First-principles data

[MACE-MPA-0 (machine-learned potential)] InAlBi2 (space group R-3m): lowest Γ-point phonon frequency excluding acoustic modes (imaginary reported as negative) = 44.25 cm-1
[Stillinger-Weber (force field)] Cd3SSeTe (space group P3m1), +1.5% equibiaxial strain in (0001): lowest Γ-point phonon frequency excluding acoustic modes (imaginary reported as negative) = 53.98 cm-1
[PBE+D3(BJ)] 3R-WS2 (space group R3m), +1.2% shear strain between [1-100] and [0001]: lowest Γ-point phonon frequency excluding acoustic modes (imaginary reported as negative) = 295.7 cm-1
[r2SCAN] delta-titanium hydride: lowest Γ-point phonon frequency excluding acoustic modes (imaginary reported as negative) = 1113 cm-1
[SevenNet-l3i5 (machine-learned potential)] Mn3Co2Ni (space group P4/mmm): lowest Γ-point phonon frequency excluding acoustic modes (imaginary reported as negative) = 38.41 cm-1
[PET-MAD-S 1.6 (machine-learned potential)] InGa2B3As2P4 (space group P1): lowest Γ-point phonon frequency excluding acoustic modes (imaginary reported as negative) = 95.50 cm-1
[SevenNet-l3i5 (machine-learned potential)] HfNb3O8 (space group Pmmm): lowest Γ-point phonon frequency excluding acoustic modes (imaginary reported as negative) = 44.00 cm-1
[SevenNet-0 (machine-learned potential)] Na2TaNbS6 (space group R3): lowest Γ-point phonon frequency excluding acoustic modes (imaginary reported as negative) = 57.62 cm-1
[EAM (force field)] L12 Ni3Fe (space group Pm-3m): lowest Γ-point phonon frequency excluding acoustic modes (imaginary reported as negative) = 209.2 cm-1
[PBE+D3(BJ)] InGaS2 (space group P-6m2): lowest Γ-point phonon frequency excluding acoustic modes (imaginary reported as negative) = 26.37 cm-1
[EAM (force field)] Fe4Ni (space group R-3m): lowest Γ-point phonon frequency excluding acoustic modes (imaginary reported as negative) = 192.9 cm-1
[PBE+D3(BJ)] WSSe (space group P-3m1), -2.4% [1-100] uniaxial strain: lowest Γ-point phonon frequency excluding acoustic modes (imaginary reported as negative) = 27.66 cm-1
[GFN1-xTB (tight binding)] In2PAs (space group I-42d): lowest Γ-point phonon frequency excluding acoustic modes (imaginary reported as negative) = 32.18 cm-1
[PBE+D3(BJ)] GaBNP (space group P-6m2): lowest Γ-point phonon frequency excluding acoustic modes (imaginary reported as negative) = 26.19 cm-1
[SevenNet-l3i5+D3(BJ) (machine-learned potential)] ScAlO3 (space group Cm): lowest Γ-point phonon frequency excluding acoustic modes (imaginary reported as negative) = 112.2 cm-1
[PBE] Sn2GeSiO8 (space group Pmmm): lowest Γ-point phonon frequency excluding acoustic modes (imaginary reported as negative) = -72.13 cm-1